Crystal & Space group & Case & Functional & Remark & Result \\
\hline
Sb2S3 & P-3m1 & sheet, 2 layers & LDA & - & mean electron effective mass 0.14 electron masses \\
orthorhombic hafnium tin oxide (HfSnO$_{4}$) & Cmmm & (100) surface plane, 10.1 Å thick film & LDA & - & ionization potential 7.59 eV \\
cubic Li-Mg-Pt compound LiMg$_{2}$Pt & Fm$\bar{3}$m & - & r²SCAN & - & density of states within about 0.4 eV of the Fermi level 0.326 states/eV per atom \\
scheelite-type lead molybdate & - & (001) surface plane, 12.0 Å thick film & PBEsol & - & ionization potential 6.99 eV \\
orthorhombic Al$_{5}$P$_{4}$As & Imm2 & (100) surface plane, 7.8 Å thick film & PBEsol & - & ionization potential 5.70 eV \\
monoclinic GeSSe & P2$_{1}$/m & - & r2SCAN+D3(BJ) & doubtful: it includes the strain energy of another functional's geometry & formation energy -0.25 eV per atom \\
Co2Ni2Si7Ge & Fmm2 & Cu substituting for Si (site 1 of 5), 1 in 14 & LDA & - & density of states within about 0.4 eV of the Fermi level 0.326 states/eV per atom \\
trigonal B$_{2}$NP & P3m1 & (11$\bar{2}$0) surface plane, 8.6 Å thick film & PET-OMAD-S (machine-learned potential) & - & surface energy 0.18 J/m² \\